DFT results

Q: What does ωB97M-V/SMD//B3LYP-D4 give for the Ga-As bond-breaking step in wet etching of GaAs (modeled by the Ga(OH)2(H2O)-AsH2 cluster) by liquid water (1 further explicit water, in pure water, hydrolysis) (remark: this method missed its lab check; the metal has fewer neighbors than in many solids, so may react far more easily than its film; the metal may hold too few waters; ωB97M-V's barriers on metals are below measured ones)?
A: The gas-phase electronic energy component of the Gibbs free energy of activation at 25 °C is 20.0 kJ mol⁻¹, the ΔΔG‡_solv (continuum model, 25 °C) is 25.7 kJ mol⁻¹, the ZPE contribution to ΔG‡ at 25 °C is -4.4 kJ mol⁻¹, the thermal enthalpy component of the free energy barrier at 25 °C is -5.0 kJ mol⁻¹ and the entropy term (-TΔS) of the free energy barrier at 25 °C is 47.0 kJ mol⁻¹.

Task: estimate the r2SCAN result for a normal near-interface Si-Si bond with Cl introduced at the site in model 2 of the SiO2/Si(001) stack (1.9 Å into the Si from interface 1) (remark: one site in one model; the defect moves or rebonds away from this site; includes a wider rearrangement of the stack; not checked against measurements).
Answer: detachment energy of chlorine as a free atom, with the charge state staying at +1 3.58 eV and binding energy Eb with respect to a free Cl atom (EF at the Si VBM, Eb > 0 if bound) 2.02 eV

Q: What does ωB97M-V//ωB97X-D3(BJ) give for the gas-phase dissociative electron attachment e⁻ + ClO → O⁻ + Cl (remark: not checked against measurements)?
A: The thermochemical threshold Eth(0 K) is 1.31 eV.

Q: What does optB88-vdW//r²SCAN+rVV10 give for the reaction OH* + aniline → NHPh* + H2O on OH-terminated amorphous SiO2 (4.1 OH nm⁻²) (1.45 nm² cell) (remark: r2SCAN+rVV10 missed its lab check on barriers; one patch of a glass that a learned potential made; the slab has a lower form)?
A: The activation barrier from the adsorbed state is 1.93 eV and the ΔETS (vs. separated reactants) is 0.62 eV.

Task: estimate the transition-state theory on ωB97M-V//r²SCAN+rVV10 result for Mo(CO)6 adsorbed on Si(100)-(2×1) surface with one OH and one H per dimer and all OH groups aligned on one side of the row (1.18 nm² cell, gas at 10 Pa) (remark: not checked against measurements).
Answer: log10 θeq of the intact molecule at 250 °C, neglecting reactions -8.3

Q: What does r2SCAN give for an O atom (bonded to 4 In at 2.09 to 2.22 Å) in amorphous oxide with a metal composition of In:Ga:Zn = 4:2:3 (defect-free, quenched sample 5) (remark: such values missed their lab check; a learned potential made the glass)?
A: The NQCC C_Q for ¹⁷O is 2.54 MHz and the EFG asymmetry parameter η is 0.55.

Q: What does DD-PBE0 give for H_i in a melt-quenched a-InGaZnO4 model, dT/dt = -270 K/ps during the quench (mean over samples) (remark: a learned potential made the glass; not checked against measurements; some of its traps are shallow in r2SCAN, and may ionise in a larger cell)?
A: The EC − ε(+1/-1) with each charge state at its lowest-energy site is -0.04 eV.

Q: What does RPBE//r²SCAN+rVV10 give for the etch step H2O2(g) → H2O (near the surface, with no covalent bond to it) + O (on its neighbour Ge and the site's own Si), with the surface's Ge-Si parted (the first reaction of H2O2 near the Si-Ge dimer bond of (*Ge)2(*GeH)SiH) on Si0.5Ge0.5(100)-(2×1), with one H on each dimer atom (at a site where one Si atom starts bonded to H at 1.49, Ge at 2.38, Ge at 2.39, Ge at 2.44 Å, 1.22 nm² cell) (remark: not checked against measurements; one random arrangement of the alloy)?
A: The binding energy of the reactant on the surface before reaction (negative if bound) is 0.10 eV and the reaction energy with the separated reactants as the zero of energy is -3.27 eV.

Q: What does HSE06 on r²SCAN geometries give for a Ga atom (bonded to 5 O at 1.85 to 2.06 Å) in amorphous oxide with a metal composition of In:Ga:Zn = 3:1:1 (defect-free, quenched sample 3) (remark: such values missed their lab check; a learned potential made the glass)?
A: The ⁷¹Ga quadrupolar coupling constant C_Q is 16.9 MHz.

Q: What does r²SCAN+rVV10 on r²SCAN geometries give for amorphous Si2N2O with one added Cu atom (charge -1, Fermi level at mid-gap, mean over cells' lowest sites) (remark: not checked against measurements; a learned potential made the glass; the guest binds to a flaw of the glass in some cells)?
A: The insertion energy relative to bulk Cu is 1.76 eV and the formation energy with μ_Cu set to the energy of an isolated Cu atom is -2.38 eV.

Q: What does ωB97X-D3(BJ) give for gaseous HfCl3(OtBu)⁺ (doublet, cation of: (tert-butoxo)trichlorohafnium)?
A: The ZPVE is 3.453 eV.

Q: What does transition-state theory on r²SCAN+rVV10 give for the reaction RuCpEt(CO)2 → Ru(C5H5)Et(CO)* + CO* (RuCpEt(CO)2 = dicarbonyl(cyclopentadienyl)(ethyl)ruthenium) at a full inhibitor layer of butanethiol (bound by BuSH → C4H9S* + ½ H2; 5.7 per nm²), less one molecule per cell, on clean (0001) facet of Ru (1.57 nm² cell, gas at 10 Pa) (remark: not checked against measurements; from a constrained structure, not a true saddle; the inhibitors move aside, over an unknown barrier; the top may be a constrained point on the way into the layer; with estimated vibrations)?
A: The log10(A / s⁻¹) for the reaction from the adsorbed state at 250 °C is 11.4 and the common logarithm of the forward reaction rate coefficient (per second, from the adsorbed state) at 250 °C is -0.4.

Q: What does r2SCAN give for substitutional Cu on the Al site (Cu_Al) in Al-Nb compound Al3Nb (space group I4/mmm) (the 4d Al site, D022 structure) (remark: not checked against measurements)?
A: The formation energy above that of the most favorable Cu site, at the Al-rich extreme where the formation energy of a native defect falls to zero is 1.25 eV, the formation energy above that of the most favorable Cu site, at the Nb-rich extreme where the formation energy of a native defect falls to zero is 0.00 eV and the relative formation energy of Cu (most stable site = 0) at chemical potentials midway between the two limits is 0.00 eV.

Task: estimate the a mean-field microkinetic model on RPBE//rev-vdW-DF2 (worse than guessing on published processes) result for TiAl growth by thermal ALD from Ti(C6H6)2 followed by Al(CH3)2Cl and finally H2 on a γ-TiAl(110) substrate with Al termination (doses: 10 Pa for 2 s then 100 Pa for 10 s then 100 Pa for 10 s, with 5 s purges) (remark: this model missed its lab check; the model has no sink for the precursor's carbon, so any that stays limits growth; saturation is unsure, as dense layers rebuild the surface; no growth of TiAl, with solid C favoured; that may be false, as this functional puts deposition too far uphill; not yet steady).
Answer: net areal density of Al atoms added per cycle at 300 °C 0.40 atoms/nm² and net areal density of Ti atoms added per cycle at 300 °C 0.00 atoms/nm²

Q: What does harmonic transition-state theory on RPBE//rev-vdW-DF2 give for CH3CO(a) → CH3C(a) + O(a) on the Ir(211) facet?
A: The decadic logarithm of the forward rate coefficient in s⁻¹ at 200 °C is -4.3, the decadic logarithm of the forward rate coefficient in s⁻¹ at 300 °C is -1.4, the decadic logarithm of the forward rate coefficient in s⁻¹ at 400 °C is 0.6 and the log10 of the reverse rate constant in s⁻¹ at 300 °C, per site at unit coverages is -2.7.

Task: estimate the TASK result for near-interface oxygen vacancy in a-Al2O3/a-InGaZn4O7 (3.7 Å into the amorphous InGaZn4O7 from interface 1, at a site bonded to 1 In + 3 Zn) (remark: one site in one model; a metastable level in HSE06; not converged with the cell's size; a lower structure may be missing; the same calculation in HSE06 missed its lab check).
Answer: trap energy ET − EV for the +2/+1 transition, with respect to the a-InGaZn4O7 valence band 1.23 eV

Task: estimate the B2GP-PLYP-D3(BJ)//ωB97X-D3(BJ) result for the gas-phase dissociative ionization e⁻ + GeEt2Cl2 → GeEtCl2 + C2H5⁺ + 2 e⁻ (remark: not checked against measurements).
Answer: thermochemical threshold Eth(0 K) 11.29 eV

Task: estimate the rev-vdW-DF2 result for zirconium incorporated at one Si lattice site 6.1 Å beneath the CoSi2(111) surface (Si-terminated) (remark: this method missed its lab check on pure metals; the thin clean slab is slightly more stable with its upper planes slid).
Answer: formation energy of substitutional Zr on the Si site (referenced to the elemental solids) 0.46 eV

Task: estimate the transition-state theory with Eckart tunneling on ωB97M-V//ωB97X-D3(BJ) result for the gas-phase reaction SiCl(CH3)3 + cyclo[CH2SiH2CH2SiH2] → Si(CH3)3(CH2SiH2CH2SiH2Cl) (second reactant: a molecular model of a carbosilane ring of two Si; surface modeled: a low-k organosilicate) (remark: not checked against measurements; another of the model's groups binds in the highest saddle, which may lie too low).
Answer: log10 of the ratio of reaction rate to collision rate at 100 °C in the high-pressure limit -33.5, log10 of the ratio of reaction rate to collision rate at 200 °C in the high-pressure limit -27.7, log10 of the ratio of reaction rate to collision rate at 300 °C in the high-pressure limit -23.9 and log10 of the ratio of reaction rate to collision rate at 400 °C in the high-pressure limit -21.3

Q: What does B3LYP-D4/C-PCM give for the second transition state in the aqueous cleavage of the Si-C bond of Si(OH)3-CH=CH2 (a cluster model of a low-k film, as made or after a plasma) by acid hydrolysis with H3O⁺ (3 further explicit waters, etchant at 1 mol/L, direct path with no adduct; at this point: Si-O forms and Si-C breaks)?
A: The Si–C distance to the leaving group is 2.554 Å, the absolute value of the imaginary frequency is 41 cm^-1, the r(Si–O, forming) is 3.020 Å and the bond angle between the attacking and departing groups is 161 degrees.

Task: estimate the ωB97M-V/C-PCM//B3LYP-D4 result for Si-F bond cleavage in Si(SiH3)3-F (cluster model of halogen-etched Si) by aqueous OH⁻ (1 further explicit water, etchant at 1 mol/L, associative path) (remark: this method missed its lab check; the change with temperature is unreliable; rough, as its top isn't a saddle; with so few waters the separated reactants lie too high, so the etchant seems too reactive).
Answer: log₁₀(k_TST/s⁻¹) per bond (80 °C, [etchant] = 1 M) 7.1

Task: estimate the LAK ΔSCF on r²SCAN geometries result for an In atom (with a share of the trapped electrons; neighbours O at 2.14, 2.16, 2.23 and 2.24 Å; nearest metal In at 2.90 Å; 1.81 Å from the defect) at an O vacancy (charge 0; the missing O was bonded to 2 In and 1 Ga; nearest metals In at 1.5 Å, In at 1.8 Å, Ga at 1.9 Å, Ga at 3.5 Å and In at 3.6 Å) in amorphous indium gallium oxide with an atomic In:Ga ratio of 2:1 (remark: not checked against measurements; a learned potential made the glass).
Answer: In 3d core-level binding energy shift relative to the In average in the defect-free film -0.39 eV

Task: estimate the PBE0-D3(BJ)/SMD//B3LYP-D4 result for SiGe cluster model Ge(SiH3)F2-H undergoing Ge-H oxidation by H2O2 in water (3 further explicit waters, etchant at 1 mol/L, multistep oxidation) (remark: this method missed its lab check; in ωB97M-V/SMD it lies below a neighboring minimum, so is no barrier from that side).
Answer: Gibbs energy of activation for TS1 measured from the separated reactants (Ge-O formation and H transfer, 25 °C) 38.0 kJ mol⁻¹

Q: What does transition-state theory on HSE06-D3(BJ)//r²SCAN+rVV10 give for the reaction N-H* + Ru(C6H6)(chd) → N-Ru(C6H6)(chd·H)* (Ru(C6H6)(chd) = (benzene)(1,3-cyclohexadiene)ruthenium) at a full inhibitor layer of acetic acid (bound by AcOH + NH2* → C2H3O2* + NH3; 4.3 per nm²), less one molecule per cell, on a-Si3N4 surface bearing 4.3 NH2 groups and 4.3 NH groups per nm² (1.16 nm² cell, gas at 10 Pa) (remark: not checked against measurements; a spectator ligand has slipped on or left its metal; its edge-sharing tetrahedra may be unusually reactive; one patch of a glass that a learned potential made; the product can fall back, so it assumes a further step that takes 1 s; the slab has a lower form; with estimated vibrations)?
A: The log10(net TOF / s⁻¹) at 150 °C, without competing reactions is -21.4, the log10(net TOF / s⁻¹) at 250 °C, without competing reactions is -20.2 and the log10(net TOF / s⁻¹) at 350 °C, without competing reactions is -19.4.

Q: What does RPBE ΔSCF on r²SCAN+rVV10 geometries give for an F atom (in C4F4; bonded to C; F-C 1.31 Å; one of 2 alike) of reacted hexafluorobutadiene (split into 2 × F (on Al) and C4F4 (on Al and Ni)) on clean NiAl(110) slab (coverage 1.08 per nm²) (remark: not checked against measurements; other products may be lower)?
A: The F 1s CLS w.r.t. C-bound F in C4F6(g) (heavy-neighbour distance 1.31 Å, adsorbate-free surface WF added) is -2.57 eV.

Q: What does CCSD(T)//ωB97X-D3(BJ) give for gaseous BH2(NHMe) (name: (methylamino)borane) (remark: not checked against measurements)?
A: The adiabatic ionization energy is 9.84 eV.

Q: What does r²SCAN+rVV10 give for the band of the O-H stretch of OH bonded to Ge (4 modes per cell) at the reacting site before the step O-H* + HfCl4 → O-HfCl3* + HCl on Ge(100)-(2×1) surface made up of H–Ge–Ge–OH dimers with all OH groups on one side of the row (1.3 nm² cell) (remark: not checked against measurements; this method's intensities are noisy on Si and Ge, and weak ones by twofold or more)?
A: The out-of-plane IR intensity per cell is 86 km/mol.

Task: estimate the LC-ωPBE-D3(BJ)/SMD//B3LYP-D4 result for Si–N bond cleavage in Si(OH)3-NHBH2 (a cluster model of SiBN) by HF2⁻ in aqueous solution (3 further explicit waters, etchant at 1 mol/L, associative path) (remark: this method missed its lab check).
Answer: Gibbs energy change ΔG for forming the prereaction complex from the separated reactants at 25 °C 12.6 kJ mol⁻¹, G(TS1) − G(separated reactants) for Si–F formation at 25 °C 66.1 kJ mol⁻¹, ΔG of the first intermediate (adduct) vs. separated reactants at 25 °C 35.8 kJ mol⁻¹, free energy of intermediate 2 (an adduct) with respect to the isolated reactants at 25 °C 69.1 kJ mol⁻¹, Gibbs free energy change from the isolated reactants to transition state 3 (silicon–nitrogen bond scission) at 25 °C 74.4 kJ mol⁻¹ and G(product complex) − G(separated reactants) at 25 °C -36.1 kJ mol⁻¹

Task: estimate the HSE06 on r²SCAN+rVV10 geometries result for the anatase polymorph of TiO2 with substitution of 1 Ti by Mg and 2 O by F in every 8 formula units (lowest arrangement found, stress-free) (remark: the same calculation in r2SCAN+rVV10 missed its lab check; these methods wrongly put other TiO2 phases below rutile).
Answer: E − E_rutile -20.7 meV per formula unit

Q: What does ωB97M-V//ωB97X-D3(BJ) give for the gas-phase dissociative electron attachment e⁻ + FeCp(CO)2 → Fe(CO)2⁻ + Cp (remark: not checked against measurements; the double hybrid and the other functionals disagree; a ground state's spin is unsure; spin-contaminated)?
A: The thermochemical threshold Eth(0 K) is 2.96 eV.

Q: What does RPBE//rev-vdW-DF2 give for Al(CH3)* + H* → Al* + CH4* on the Rh(111) surface?
A: The ΔE‡ from the separately adsorbed reactants is 1.71 eV.

Task: estimate the scalar-relativistic ωB97M-V result for the Sr + Cs system (two neutral atoms in free space) (lowest electronic state found, classical scattering by the repulsive part of the potential, by centre-of-mass energy) (remark: not checked against measurements).
Answer: transport cross section at 100 eV 6.23 Å², transport cross section at 300 eV 3.67 Å², transport cross section at 1000 eV 1.91 Å² and transport cross section at 3000 eV 1.01 Å²